First-principles data

MnGe<sub>2</sub>O<sub>6</sub> (P4<sub>2</sub>/mnm) | HSE06 | magnitude of the largest Mn magnetic moment within atomic spheres 2.62 Bohr magnetons
SrSe<sub>3</sub> (P2<sub>1</sub>) | r²SCAN+rVV10 | smallest selenium–selenium separation d<sub>min</sub> 2.42 Å | shortest Sr–Se bond length 3.01 Å
MnGa<sub>2</sub>Cl<sub>8</sub> (C2/m) | r²SCAN+U+rVV10 | AFM ordering temperature (T<sub>N</sub>) 1.4 K | magnetic transition temperature (MFA) 2.1 K | paramagnetic Curie–Weiss temperature -2.1 K | magnon band width 0.22 meV | maximum spin-wave velocity 0.15 km/s | slowest magnon speed 0.08 km/s
V<sub>13</sub>Al<sub>3</sub> (Amm2) | r²SCAN | smallest vanadium–vanadium separation d<sub>min</sub> 2.54 Å | shortest V–Al bond length 2.63 Å